Simulation summary

At the DFT-r2SCAN level, La4AgGa2 (space group R-3m) shows a bare Drude plasma energy of 2.35 eV, a smallest eigenvalue of the unscreened plasma frequency tensor of 2.22 eV, an energy of the lowest-lying plasmon of 11.22 eV, a quasi-static Q_LSPR (−ε1/ε2) at 633 nm of 0.01, a solar absorptance αs (opaque) of 43 % and a light transmittance τv of a 10 nm layer of 25 %. At the r²SCAN+rVV10 level, RbK4AuP2 (space group P63/mmc) shows a me* in the ab plane of 0.39 m₀ and a me* along c of 0.22 m₀.